First-principles data

Within PBE0-D3(BJ)//ωB97X-D3(BJ), the gas-phase dissociation P(CF3)3 → P(CF3)2 + CF3 (remark: not checked against measurements) is found to have a D_0 of 2.76 eV.
A nitrogen vacancy defect in GaN (charge +2, spin 1/2, about C3v symmetry, nucleus: Ga with 4 N at 1.93 to 2.00 Å, 5.3 Å from the atom with the most spin, mean of 3 alike) was studied in DD-PBE0 on HSE06 geometries (remark: this charge is never the stable one; rough, as it's sensitive to the k-mesh; the isotropic part lacks core polarization), where its A_iso(⁶⁹Ga) equals 19.2 MHz and its Ga-69 dipolar hyperfine constant A_dip (A∥ = A_iso + 2A_dip) equals 1.24 MHz.
Within r2SCAN on r2SCAN+rVV10 geometries, the reaction Si-F + H2O → Si-OH + HF of one molecule with one Si-F bond in fluorosilicate glass (SiOF) with 7 atomic percent fluorine (model composition Si36F8O68) (one 1.58 Å bond sampled as typical, leaving F initially bonded to 1 Si, attacked Si lying 1.58 Å from its F neighbour and 1.60, 1.61 and 1.61 Å from its three O neighbours) (remark: the same calculation in r2SCAN+rVV10 missed its lab check on reaction energies; the glass is a bond-switching model) is found to have an E(reacted glass) + E(gas-phase by-product) − E(pristine glass) − E(gas-phase reactant) of 0.34 eV.
Within transition-state theory on r2SCAN+rVV10, the reaction Ru(tmm)(CO)3 → Ru(tmm)(CO)3* (between the inhibitors; Ru(tmm)(CO)3 = tricarbonyl(trimethylenemethane)ruthenium) at a full inhibitor layer of isopropanol (bound by iPrOH → C3H7O* + ½ H2; 3.8 per nm²) on bare Ru(0001) slab (at a gas pressure of 10 Pa, in a 1.57 nm² simulation cell) (remark: not checked against measurements; from a constrained structure, not a true saddle; other bonds change too; the top may be a constrained point on the way into the layer; with estimated vibrations) is found to have a log10 of the site-normalized net reaction rate in s⁻¹ at 150 °C, with competing channels neglected of -7.1, a log10 of the site-normalized net reaction rate in s⁻¹ at 250 °C, with competing channels neglected of -5.9 and a log10 of the site-normalized net reaction rate in s⁻¹ at 350 °C, with competing channels neglected of -5.0.
Within scalar-relativistic r2SCAN, a free pair of neutral gallium and antimony atoms (different orbitals for different spins, lowest state found) (remark: spin-contaminated, so the true ground state's may differ) is found to have a net number of unpaired spins at a separation of 0.4 Å of 0.00.
The reaction [C2H2N3]* + Ru(tmm)(CO)3 → [C2H2N3]Ru(tmm)(CO)2* + CO (Ru(tmm)(CO)3 = tricarbonyl(trimethylenemethane)ruthenium) at a full inhibitor layer of 1,2,4-triazole (bound by triazole + OH* → C2H2N3* + H2O; 3.4 per nm²), less one molecule per cell, on amorphous SiO2 surface with an OH density of 4.1 nm⁻² (at a gas pressure of 10 Pa, in a 1.45 nm² simulation cell) was studied in transition-state theory on ωB97M-V//r2SCAN+rVV10 (remark: not checked against measurements; one patch of a glass that a learned potential made; the slab has a lower form; with estimated vibrations), where its log10(k_des/s⁻¹) of the gaseous product at 250 °C equals 13.0.
A Zn atom (neighbours O at 1.88, 1.98 and 2.01 Å; H at 1.61 Å; nearest metal Zn at 3.15 Å; 1.61 Å from the defect) at an O vacancy holding one H (charge +1; as H on metal; the missing O was bonded to 1 Ga and 3 Zn; nearest metals Zn at 1.7 Å, Zn at 1.8 Å, Zn at 2.6 Å, Ga at 3.2 Å and Ga at 3.2 Å) in amorphous Ga-Zn oxide (Ga:Zn = 1:1) was studied in r2SCAN meta-GGA (remark: not checked against measurements; a learned potential made the glass; includes a lasting rearrangement of the glass; without the cell's charged background, about 0.2 eV higher per unit of positive charge; with the core hole its sign may differ), where its initial-state ΔBE(Zn 1s) vs. the Zn mean in the defect-free film equals 0.44 eV and its Zn 1s binding energy shift in the initial-state approximation, relative to the same atom without the defect equals 0.78 eV.
Within RPBE on r2SCAN geometries, manganese on a titanium site at an I2-type (0001) stacking fault in Ti (P63/mmc, #194) (remark: not checked against measurements) is found to have an E_seg at the site nearest the fault plane, negative for binding of -0.062 eV and a segregation energy at the lowest-energy site near the fault (negative = bound) of -0.087 eV.
Within rev-vdW-DF2, the reaction O2* → 2 O* on Ru/Si-terminated CsCl-type RuSi(110) precovered with 13.4 O per nm² (surface cell area 0.97 nm²) (remark: this method missed its lab check on clean surfaces' barriers; the surface itself rearranges; the layer rearranges into a lower form than its reference; the layer has a lower arrangement that the search missed; the layer rearranges into a higher form than its reference, and a lower one may exist; may include a further rebuilding of the surface; the path may rise further; only an estimate, as no saddle converged) is found to have a reverse activation energy relative to the separately adsorbed products of 3.75 eV.
A C atom (in C4F3; bonded to 2 C, and to Ru of the surface) of reacted hexafluorobutadiene (split into 3 × F (on Al and Ru) and C4F3 (on Al and Ru)) on clean RuAl(110) surface (θ = 1.00 nm⁻²) was studied in r2SCAN+rVV10 (remark: other products may be lower), where its shortest C–C bond length equals 1.33 angstrom, its maximum C–C bond length equals 1.43 angstrom, its distance from adsorbate C to the bonded surface Ru atom equals 2.15 angstrom and its z coordinate relative to the highest non-hydrogen atom of the slab without adsorbate equals 1.9 angstrom.
An O atom (bonded to 1 Ga and 2 Zn; 2.86 Å from the defect) at an O vacancy holding one H (charge +1; as H on metal; the missing O was bonded to 1 In and 3 Zn; nearest metals Zn at 1.8 Å, In at 2.1 Å, Zn at 2.3 Å, Zn at 2.5 Å and Zn at 3.6 Å) in amorphous In-Ga-Zn-O (In:Ga:Zn = 1:1:2) was studied in LAK on r2SCAN geometries (remark: such values missed their lab check; a learned potential made the glass), where its electric quadrupole coupling constant C_Q of the O-17 nucleus equals 4.93 MHz.
Within transition-state theory on rev-vdW-DF2//r2SCAN+rVV10, HfCl4 adsorbed on a full inhibitor layer of (dimethylamino)trimethylsilane (bound by SiMe3(NMe2) → SiC5H14N* + ½ H2; 2.0 per nm²), less one molecule per cell, on bare W(110) slab (1.48 nm² supercell) (remark: not checked against measurements; with estimated vibrations) is found to have an Arrhenius parameter E_a of molecular desorption at 250 °C of 3.24 eV, a log10 of the first-order rate constant for molecular desorption in s⁻¹ at 150 °C of -20.3, a log10 of the first-order rate constant for molecular desorption in s⁻¹ at 250 °C of -12.9 and a log10 of the first-order rate constant for molecular desorption in s⁻¹ at 350 °C of -7.9.
Within rev-vdW-DF2, the reaction NH2NH* → NH2* + NH* on Rh(211) (remark: this method missed its lab check) is found to have an activation energy from the adsorbed reactant of 0.62 eV.
a 5-atom Cu cluster on Si(100)-(2×1), with one H on each dimer atom (lowest form found, unreacted with the surface) was studied in r2SCAN+rVV10 (remark: this method missed its lab check; rests on an intact structure that is metastable against reacting with the surface), where its ΔE per atom relative to bulk metal equals 1.29 eV, its per-atom atomisation energy of the adsorbed cluster into gas-phase atoms, leaving the clean slab equals 2.84 eV and its dissociation energy into adsorbed 3-atom and 2-atom clusters equals 1.17 eV.
Within GGA-PBEsol, Ir_6 on clean ZrN(100) (lowest-energy structure found, unreacted with the surface) (remark: the same calculation in r2SCAN+rVV10 missed its lab check) is found to have a cluster binding energy per atom vs. separated adatoms on the surface (positive = bound) of 0.88 eV, a reaction energy for cluster(N) → cluster(N−1) + isolated adatom, all adsorbed of 0.62 eV, a ΔE per atom relative to bulk metal of 1.31 eV, a per-atom atomisation energy of the adsorbed cluster into gas-phase atoms, leaving the clean slab of 7.06 eV, a dissociation energy into adsorbed 4-atom and 2-atom clusters of 0.91 eV and a dissociation energy into adsorbed 3-atom and 3-atom clusters of 1.55 eV.
Within RPBE, Al at the Σ3 (111)[1-10] symmetric tilt grain boundary in bcc Mo (1.45 solute atoms per nm²) (remark: the same calculation in r2SCAN missed its lab check) is found to have a minimum segregation energy over all sites, relative to the most stable bulk Mo site (negative if bound) of -0.19 eV.
Within r2SCAN+rVV10, the removal of one surface atom as InCl3(g) on InP(110) surface carrying 10.9 adsorbed chlorine atoms per nm², with no adsorbates beforehand (1.47 nm² surface cell) (remark: not checked against measurements; a rebuilt layer, which a real surface needn't reach; an upper bound) is found to have an E_rem, lowest value among the sites found, any ligands sourced from the surface of 2.27 eV.
A Cl atom (in AlCl2; bonded to Al, and to Ir of the surface) of the adsorbed product of the step AlCl3 → AlCl2* + Cl* on bare Ir(111) (coverage 0.98 per nm²) was studied in RPBE ΔSCF on r2SCAN+rVV10 geometries (remark: not checked against measurements; the product may have lower forms), where its Cl 2p3/2 XPS chemical shift referenced to Cl bonded to Al in the free AlCl3 molecule after addition of the adsorbate-free surface's work function equals -2.50 eV.
a PbTiO3(001) thin-film capacitor (polar tetragonal P4mm phase) with Rh-terminated RhAl(001) electrodes at zero bias (short circuit) (thickness 17 cation planes, terminated by PbO, RhAl in the CsCl structure strained to match the ferroelectric, abrupt junctions, single-domain state) was studied in PBEsol on r2SCAN+rVV10 geometries (remark: the same calculation in r2SCAN+rVV10 missed its lab check; the electrode is strained by up to 7.8%; includes any change in the interface's bonding), where its change in the interfacial barrier E_C − E_F on ferroelectric switching (P away from minus toward the electrode) equals 0.28 eV.
An In atom (bonded to 6 O; 2.78 Å from the defect) at interstitial H (charge +1; as a hydroxyl; nearest metals In at 2.6 Å, Ga at 2.6 Å, In at 2.8 Å, In at 3.1 Å and In at 3.1 Å) in amorphous In-Ga-Zn-O (In:Ga:Zn = 3:2:1) was studied in r2SCAN meta-GGA (remark: such values missed their lab check, which had only other elements; a learned potential made the glass; includes a lasting rearrangement of the glass; the sign means little, as η is near 1), where its ¹¹⁵In NMR quadrupolar coupling parameter C_Q equals 155 MHz and its EFG tensor asymmetry equals 0.94.
The reaction Ni* + dmpe(g) → Ni(dmpe)* (dmpe = 1,2-bis(dimethylphosphino)ethane) at a top Ni atom (originally bonded to 5 Cl) on NiCl2(10-14) surface (1.44 nm² surface cell) was studied in r2SCAN+rVV10 (remark: not checked against measurements), where its energy of reaction for ligand uptake equals -2.76 eV.
a self-trapped hole center in the peroxide configuration (q = +2) in amorphous In-Ga-Zn oxide (1:3:6 cation ratio) (location: within a few Å of O (VBM site), original bonds: Zn 1.93 Å, Zn 2.02 Å, Zn 2.03 Å, Zn 2.13 Å) was studied in HSE06 (relaxed in HSE06) (remark: a learned potential made the glass; not checked against measurements, and a related check on crystals missed; one site in one model; includes a lasting rearrangement of the glass; a lower form of another sort isn't counted), where its effective electron correlation energy (U) equals -0.90 eV.
Within GGA-PBEsol, interstitial argon diffusion in zinc blende Si0.5Ge0.5 (F-43m, #216) (an ordered alloy, path: the lowest for long-range travel, charge 0) (remark: not checked against measurements) is found to have a diffusion energy barrier of 1.30 eV, a migration volume ΔV_m = ∂E_m/∂P of 1.5 Å^3, a biaxial strain sensitivity of the activation energy for migration, (001) plane, tension positive of -9 meV/%, a minimum strain derivative of the migration barrier over orientations, uniaxial stress along [110] (tensile strain positive) of -73 meV/% and a max. dE_m/dε over orientations (uniaxial stress ∥ [110], tensile ε > 0) of 64 meV/%.
Within CCSD(T)//ωB97X-D3(BJ), the gas-phase ion-pair formation e⁻ + Pb(OH)3 → Pb(OH)2⁺ + OH⁻ + e⁻ (remark: not checked against measurements) is found to have a thermochemical onset at 0 K of 8.71 eV.
A substitutional germanium atom in C (Fd-3m, #227) (zero net charge) was studied in HSE06 (partly with r2SCAN force constants) + T-matrix (remark: not checked against measurements), where its phonon frequency at the scattering resonance equals 8.7 THz.
An O atom (bonded to C, and to Co of the surface; one of 3 alike) of intact adsorbed Mo(CO)6 on bare Co(0001) (coverage 1.19 per nm²) was studied in PBEsol ΔSCF on r2SCAN+rVV10 geometries (remark: its lab check passed, but had no case like this; at best metastable, as a reacted form is lower), where its BE(O 1s) relative to the Fermi edge with single-line experimental calibration equals 530.92 eV.
Within PBE0-D3(BJ)//ωB97X-D3(BJ), the gas-phase dissociation HfH(iPr)3 → HfH(iPr)2 + iPr (remark: not checked against measurements) is found to have a D_0 of 3.08 eV.
Within transition-state theory on r2SCAN+rVV10 (no better than guessing on published processes), the initial uptake of bis(ethylcyclopentadienyl)ruthenium after the inhibitor (diethylamino)trimethylsilane (100 Pa; a layer with a one-molecule gap in each cell wherever it stays, which leaves SiOCH with none) on bare Cu(111) versus methylated amorphous SiO2 (a model of SiOCH), with 2.8 Si-CH3 and 1.4 OH per nm² (precursor at 10 Pa) (remark: this method missed its lab check on sticking probabilities; first steps on ideal surfaces, not a film's selectivity; one patch of a glass that a learned potential made; the slab may have a lower form; this approach missed its lab check on selectivity; uptake on Cu(111) may be too high; uptake on SiOCH may be too high) is found to have a log10 of the ratio of the uptake rate on Cu(111) to that on SiOCH at 250 °C of 15.8 and a log10 of the ratio of the uptake rate on Cu(111) to that on SiOCH at 350 °C of 12.6.
Zn5Ca (P6/mmm, #191) (single-crystalline, specularity parameter p = 0, average over crystal orientations) was studied in PBEsol + a Boltzmann size-effect model (remark: not checked against measurements; its bulk resistivity comes from a calculation that missed its lab check), where its resistivity of a 5 nm wide square wire at 295 K equals 36.8 μΩ cm, its resistivity of a 10 nm wide square wire at 295 K equals 24.3 μΩ cm, its resistivity of a 20 nm wide square wire at 295 K equals 18.0 μΩ cm and its resistivity of a 50 nm wide square wire at 295 K equals 14.4 μΩ cm.
Within r2SCAN+rVV10, Pca2₁ Hf0.5Zr0.5O2 with 6.25% Ce on the cation sites (ε = -3% (biaxial), (001) film, Hf15Zr15Ce2O64 SQS supercell, uniform P reversal, spacer and polar layers trading places) is found to have a V/N_cation at the transition state of 32.61 Å^3 and a calculated band-gap energy (at the transition state) of 2.67 eV.
Within RPBE//rev-vdW-DF2, the reaction Co(iPr-amd)* + H* → Co* + HiPr-amd* on Al/Co-terminated CoAl(110) (HiPr-amd: N,N'-diisopropylacetamidine, iPr-amd: N,N'-diisopropylacetamidinate) (remark: this method puts whole depositions too far uphill; the program warned about an electronic state; may include the slab's own magnetism) is found to have an energy change of the surface reaction, each species adsorbed on its own of 0.80 eV.
Within r2SCAN+rVV10, CuInP2S6-structured CuInP2S6 in the monolayer limit (at -2% biaxial strain, uniform polarization reversal at fixed lattice, starting with the dipole pointing up, s is the path length over all atoms) (remark: not checked against measurements) is found to have a height of the mobile cation above the layer's middle at s = 0.24 Å of 1.13 Å, a height of the mobile cation above the layer's middle at s = 0.48 Å of 0.90 Å, a height of the mobile cation above the layer's middle at s = 0.71 Å of 0.68 Å, a height of the mobile cation above the layer's middle at s = 0.95 Å of 0.46 Å, a height of the mobile cation above the layer's middle at s = 1.17 Å of 0.24 Å and a height of the mobile cation above the layer's middle at s = 1.43 Å of 0.00 Å.